Computed values

Within a collision-limit estimate on ωB97M(2)//PBE0-D3(BJ), the gas-phase reaction SeCl → Se + Cl (remark: not checked against measurements) is found to have a common logarithm of an upper bound on the high-pressure-limit rate constant in s⁻¹ at 200 °C of -13.9, a common logarithm of an upper bound on the high-pressure-limit rate constant in s⁻¹ at 300 °C of -8.9 and a common logarithm of an upper bound on the high-pressure-limit rate constant in s⁻¹ at 400 °C of -5.3.
The reaction H2S(g) → S(surface) + H2(g) on Ni(111) + 6.4 S/nm² (adsorbed on the bare surface) (in-plane supercell area: 0.62 nm2) was studied in RPBE//r2SCAN+rVV10 (remark: r2SCAN+rVV10 missed its lab check; its electronic state is in doubt), where its mean differential reaction energy over the range from zero to this coverage equals -1.27 eV.
A Si atom (bonded to 2 F, and to 3 Ru of the surface) of intact adsorbed SiF2 on clean Ru(0001) (coverage = 0.99/nm2) was studied in PBEsol ΔSCF on r2SCAN+rVV10 geometries (remark: its lab check passed, but had no case like this), where its binding energy E<sub>b</sub> of the silicon 2p3/2 level with respect to the Fermi energy after calibration to one experimental line equals 100.41 eV.
Within B3LYP-D4/C-PCM, the second transition state in the aqueous cleavage of the Si-Si bond of SiH(OSiH3)(SiH3)-SiH3 (a cluster model of silicon's native oxide) by OH⁻ (3 further explicit waters, etchant at 1 mol/L, associative path; at this point: Si-Si breaks) is found to have a length of the Si–Si bond to the leaving group of 3.413 Å and a magnitude of the unstable-mode frequency of 59 cm-1.